rock salt columbium carbide(001) surface, 11.2-Å-thick slab | PBE | mean density of states in a window of roughly ±0.2 eV centred on E<sub>F</sub> 0.365 states/eV per atom
KLi2PS4 [I-42m], (100) surface, 16.3 Å film | HSE06@PBE | E<sub>vac</sub> − E<sub>CBM</sub> 3.06 eV